Simulation summary

| crystal | space group | case | method | result | experiment |
|---|---|---|---|---|---|
| cesium nickel oxide (CsNiO₂) | I4/mcm | - | r²SCAN | ΔH_f -0.96 eV per atom | - |
| actinium copper oxide (Ac₂Cu₂O₅) | Pmmm | - | HSE | maximum local magnetic moment 0.69 μB; J_s 0.00 T | - |
| ThOTe (thorium oxide telluride) | P4/nmm | - | r2SCAN+rVV10 | bulk modulus B_0 86 GPa | - |
| tantalum cobalt antimonide (TaCoSb) | F4̄3m | - | GGA-PBE | magnetic moment per atom 0.00 Bohr magnetons per atom | - |
| potassium cobalt manganese oxide (K₂CoMnO₄) | P4mm | - | r²SCAN | mean atomic volume 14.4 Å³ per atom | - |
| Ba₂CaB₂O₆ | C2/m | - | r2SCAN+rVV10 | bulk modulus B_0 92 GPa | - |
| ThMg₂ intermetallic | P6/mmm | - | r²SCAN | ΔH_f 0.01 eV per atom | ThMg2 (phase not stated): formation enthalpy -7.5 kcal/mol (298 K) |
| Be₂BO₃Br | R3 | - | r2SCAN+rVV10 | calculated band gap E_g 4.82 eV | - |
| Fe₂VO₄ (vanadium ferrite) | Imma | - | r²SCAN | magnetic moment per atom 0.29 Bohr magnetons per atom | Fe2VO4 (spinel, Fd-3m): saturation moment per atom 0.103 μB |
| potassium silver nickel fluoride (KAgNi₂F₆) | Fm3̄m | - | GGA-PBE | calculated minimum direct band gap 1.52 eV | - |
| zirconium iron cobalt antimonide (Zr₂FeCoSb₂) | P4̄m2 | double counting: fixed, kelvin: 600 | PBEsol+DMFT at 600 K with a fixed double counting, paramagnetic | DMFT gap in the paramagnetic phase 0.0 eV; DFT+DMFT mass enhancement factor 2.3; DMFT Sommerfeld coefficient per mole of formula units 27.2 mJ/(mol K²); largest persistent on-site moment along one axis in the paramagnetic DMFT solution 1.0 μB; maximum instantaneous local moment along a single axis (DMFT) 1.89 μB | - |
| Ta₆C₃S | R3̄m | - | r2SCAN+rVV10 | mean atomic volume 14.2 Å³ per atom | - |
| Co₂Mn₂GeSi | Pmc2₁ | - | r²SCAN | magnetic moment per atom 1.33 Bohr magnetons per atom | - |
| Cu₂O₃ (dicopper trioxide) | R3̄c | - | r²SCAN | mean atomic volume 9.4 Å³ per atom | - |
| Pd2ZnAl | Fm-3m | - | r²SCAN | mass density 9.02 g/cm³; E_hull (compound itself excluded from the hull) 12 meV per atom; energy of cohesion 4.06 eV per atom; density of states at the Fermi level 0.34 per eV per atom | - |
| potassium tantalum sulfide (KTaS₃) | Cmcm | - | r2SCAN+rVV10 | mean atomic volume 26.3 Å³ per atom | - |